trigonal Ta$_3$V$_8$Au [P3m1] was studied in HSE06, where its B$_0$ equals 209 GPa.
tetragonal Pb$_4$SnSSe$_4$ [I4/m] was studied in PBEsol, where its B$_0$ equals 55 GPa.
monoclinic Ag$_2$Sb$_2$SeS$_5$ [Cm] was studied in PET-OMat-S (machine-learned potential), where its B$_0$ equals 30 GPa.
Within PET-MAD-S 1.6 (machine-learned potential), monoclinic Pt$_2$Pd$_4$In [C2/m] is found to have a B$_0$ of 175 GPa.
Within PBEsol, chalcopyrite CdGeP$_2$ [I$\bar{4}$2d] is found to have a B$_0$ of 75 GPa.
Within MACE-MPA-0 (machine-learned potential), orthorhombic Zr$_3$GaN [Cmcm] is found to have a B$_0$ of 147 GPa.
Within PBEsol, Mg3WO6 [R-3] is found to have a B$_0$ of 140 GPa.
Mg2Hg4S2Te3Se [P1] was studied in PET-OMat-S+D3(BJ) (machine-learned potential), where its B$_0$ equals 44 GPa.
Within MACE-MPA-0 (machine-learned potential), tetragonal AlZrTaO$_6$ [P4$_2$nm] is found to have a B$_0$ of 194 GPa.
Within Stillinger-Weber (force field), orthorhombic ordered Hg$_{0.5}$Zn$_{0.5}$Se [Pmn2$_1$] is found to have a B$_0$ of 59 GPa.
monoclinic Ba$_2$SnPb$_3$Te$_6$ [Cm] was studied in PET-MAD-S 1.6 (machine-learned potential), where its B$_0$ equals 37 GPa.
Within SevenNet-0 (machine-learned potential), hexagonal Ti$_2$CuAl$_3$ [P6$_3$/mmc] is found to have a B$_0$ of 122 GPa.
Within MACE-MPA-0 (machine-learned potential), orthorhombic Sc$_6$ZnCd$_4$Si [Amm2] is found to have a B$_0$ of 64 GPa.
tetragonal Mg$_5$Zn$_4$Al$_4$ [I4/m] was studied in PBEsol, where its B$_0$ equals 59 GPa.
tetragonal RhNi$_4$Cu$_4$ [I4/mmm] was studied in PET-OMat-S (machine-learned potential), where its B$_0$ equals 175 GPa.
monoclinic Hg$_2$Zn$_8$S$_2$Te$_7$Se [C2] was studied in Stillinger-Weber (force field), where its B$_0$ equals 62 GPa.